Calculations on intermetallic Hf8FeCoZn2 (I4/mmm) with LDA yield an average DOS within approximately ±0.4 eV of the Fermi level of 0.827 states/eV per atom, a spin polarization P close to the Fermi level of -4.27 % and a largest atomic spin magnetic moment of 0.573 μB.
With HISS, we obtain for vanadium on the Si site in Cu2 Hg1 S2 Se2 Si1 (C2) (substitution level 1/4) a calculated widest gap in the density of states around EF of 1.596 eV, a calculated highest occupied to lowest unoccupied eigenvalue gap of 1.596 eV, a total spin moment per cell of 1 μB and a largest atomic spin magnetic moment of 1.168 μB.
Calculations on the (11-20) surface of CaHg2 (P6/mmm) (9.8 Å film) with HSEsol yield a calculated band-gap energy of 0.00 eV.
Calculations on a freestanding sheet of S4 Se2 Sn3 (P-1) (1-layer slab) with r2SCAN+D3(BJ) yield a valence band maximum below the vacuum level of 6.79 eV.